DFT results

Within r²SCAN, BaYAuSi3 (Fmmm) is found to have an electronic density of states at the Fermi level N(EF) of 0.41 per eV per atom. CrLi2NaCl6 (C2/c, No. 15) was studied in r2SCAN+U, where its Cr 3d PDOS per atom integrated over occupied states equals 4.4, its band center ε_3d − E_VBM of occupied Cr states equals -2.13 eV, its Cl 3p PDOS per atom integrated over occupied states equals 5.6 and its band center ε_3p − E_VBM of occupied Cl states equals -1.73 eV. CuYSrSeS2 (Cmcm, No. 63) was studied in r²SCAN, where its me* along a equals 0.39 m0, its me*[001] equals 1.1 m0 and its electron effective mass along the b axis equals 1.4 m0. Within r²SCAN, Ca2Co3Rh2B4 (Fmmm) is found to have a bulk modulus B0 of 168 GPa. UPm2Ca3N6 (C2/m, No. 12) was studied in r²SCAN, where its Pm 5d PDOS per atom integrated over occupied states equals 1.6, its band center ε_5d − E_VBM of occupied Pm states equals -1.71 eV, its U 6d PDOS per atom integrated over occupied states equals 2.0, its band center ε_6d − E_VBM of occupied U states equals -2.25 eV, its U 5f PDOS per atom integrated over occupied states equals 2.6 and its band center ε_5f − E_VBM of occupied U states equals -0.98 eV. Within r2SCAN+rVV10, SnRbCs2Sb2 (Ibam, No. 72) is found to have a formation enthalpy of -0.5 eV per atom. Within r²SCAN, Ru2SrBa3O9 (C2/c, No. 15) is found to have a paramagnetic Curie temperature θp of -293 K. CuRh2Ti (Pmmn, No. 59) was studied in r²SCAN, where its plasma frequency equals 4.20 eV, its √⟨v_F²⟩ equals 3.53 ×10⁵ m/s, its figure of merit ρ0λ equals 10.7 ×10⁻¹⁶ Ω m², its smallest intraband plasma frequency equals 4.02 eV, its maximum Drude plasma frequency equals 4.30 eV and its resistivity × MFP along the best axis equals 10.3 ×10⁻¹⁶ Ω m². Zn15Ag2Mg2 (R-3m, No. 166) was studied in r²SCAN, where its L* (CIELAB colour) equals 90, its a* value equals -2, its CIELAB yellow-blue coordinate b* equals -1 and its colour coordinate C* (CIELAB) equals 2. Ni4TiHf2Si4 (Immm, No. 71) was studied in r²SCAN, where its distance between the nearest nickel and silicon atoms equals 2.29 Å, its distance between the nearest titanium and silicon atoms equals 2.62 Å and its distance between the nearest hafnium and nickel atoms equals 2.75 Å. Ni2Al5 (C2/c) was studied in r²SCAN (remark: metallic, and in good metals electrons carry most of the heat), where its bulk modulus divided by modulus of rigidity equals 2.09, its longitudinal sound velocity equals 6.80 km s⁻¹, its shear-wave speed cs equals 3.68 km s⁻¹, its Debye-averaged speed of sound equals 4.10 km s⁻¹, its Debye temperature θD equals 505 K and its κL,min equals 1.3 W m⁻¹ K⁻¹. InRhMg3 (Cmcm, No. 63) was studied in r²SCAN, where its interband contribution to ε2 at 0.5 eV equals 45, its interband contribution to ε2 at 0.75 eV equals 48, its interband contribution to ε2 at 1 eV equals 42, its interband contribution to ε2 at 1.25 eV equals 27, its interband contribution to ε2 at 1.5 eV equals 26 and its interband contribution to ε2 at 2 eV equals 16. Nb2Mn3ZnO9 (P3c1, No. 158) was studied in r2SCAN+U shifted to the HSE06 gap, where its photon energy hν at the 1 per micron onset of direct absorption equals 3.45 eV, its calculated absorption onset energy minus bandgap equals 0.21 eV, its photon energy hν at the 10 per micron onset of direct absorption equals 4.08 eV, its α at 589 nm (direct transitions only) equals 0.00 per μm and its ideal solar cell efficiency for a 0.5 μm thick absorber with direct absorption only equals 1.5 %. Within r2SCAN+rVV10 shifted to the HSE06 gap, sodium octahydridotriborate (Pmmn, No. 59) is found to have a refractive index na at 589 nm of 1.60, an index of refraction for b-polarized light (589 nm) of 1.68 and an index of refraction for c-polarized light (589 nm) of 1.67. Within r²SCAN, Ga7Ca2Ge (P-4m2, No. 115) is found to have an electronic density of states at the Fermi level N(EF) of 0.21 per eV per atom. Within r2SCAN+rVV10 shifted to the HSE06 gap, Sr2TeSe (P4/mmm, No. 123) is found to have a long-wavelength index of refraction of 2.26, an electronic dielectric constant of 5.10, an index of refraction n for 589 nm light of 2.40, a birefringence Δn at long wavelengths of 0.006, an optical birefringence at 589 nm of 0.011 and a photon energy hν at the 1 per micron onset of direct absorption of 3.33 eV. Within r²SCAN, NbPrRa2O6 (C2/m, No. 12) (remark: 4f levels left out) is found to have an energy above the convex hull of 0.0 meV/atom, a ρ of 7.81 g cm⁻³ and a ΔHf (incl. SOC) of -3.200 eV per atom. Co3NiO8 (R-3m, No. 166) was studied in r2SCAN+U+rVV10, where its avg. Bader vol. (Ni) equals 6.7 Å^3, its avg. Bader vol. (Co) equals 6.7 Å^3 and its avg. Bader vol. (O) equals 11.5 Å^3. MgPb2TeO6 (R-3, No. 148) was studied in r²SCAN, where its electron effective mass mn* (density of states) equals 0.63 m0, its effective density of states for electrons at room temperature equals 1.2e+19 cm^-3, its energy distance from the lowest conduction band to the next equals 3.62 eV, its effective mass of holes equals 1.4 m0, its m*_DOS,h equals 4.6 m0 and its VB effective density of states at room temperature equals 2.5e+20 cm^-3. Within r²SCAN, Fe4Ni5Pt (C2/m) is found to have a net magnetization of 1.6 Bohr magnetons per atom. Within r2SCAN+U, rubidium hexafluorotungstate(V) (P-1, No. 2) is found to have an average Bader charge of Rb of 0.94 e, an average Bader charge of W of 3.19 e and an average Bader charge of F of -0.69 e. Pd3Bi (I4/mmm) was studied in r²SCAN, where its mean atomic volume equals 17 Å³/atom. Within r²SCAN, SnTiO4 (I-4m2, No. 119) is found to have a G of 51.6 GPa, an elastic modulus of 142 GPa, a transverse contraction ratio of 0.37, a ρ of 5.06 g cm⁻³, a bulk modulus under hydrostatic loading of 185 GPa and a universal anisotropy index A^U of 0.98. RbCdCO3F (P-6m2, No. 187) was studied in r²SCAN, where its avg. Bader vol. (Rb) equals 22.8 Å^3, its avg. Bader vol. (Cd) equals 14.9 Å^3, its avg. Bader vol. (C) equals 3.4 Å^3, its avg. Bader vol. (O) equals 14.2 Å^3 and its avg. Bader vol. (F) equals 16.3 Å^3.